Calculated properties

Cu (Fm-3m), Ta-C pair (Ta on Cu's site and interstitial C), 108-site supercell; RPBE on rescaled r²SCAN geometries (remark: not checked against measurements; only an order of magnitude, with no vibrational entropy); common logarithm of the equilibrium pair formation constant at 100 °C (pairs over the product of unbound solutes, each normalised per host atom, at infinite dilution) 14.0; common logarithm of the equilibrium pair formation constant at 400 °C (pairs over the product of unbound solutes, each normalised per host atom, at infinite dilution) 8.1